According to HSE06, Ga4Sc2O9 (P6_3/mcm) has an electron Fermi-surface complexity factor calculated with the HSE06 hybrid functional of 1, an effective mass m* of electrons along the axis of smallest mass from the HSE06 hybrid functional of 0.35 m_e, a m_e* (HSE06, heaviest direction) of 0.37 m_e, a minimum same-k energy spacing from the lowest conduction band to the next near the conduction band minimum in HSE06 of 1.14 eV, an assured n-type complexity factor calculated with the HSE06 hybrid functional of 1 and an assured electron density-of-states effective mass (HSE06) of 0.35 m_e.

At the r2SCAN level, Ag2Cd2InV3O12 (C2) (no spin) shows a calculated band-gap energy of 2.28 eV.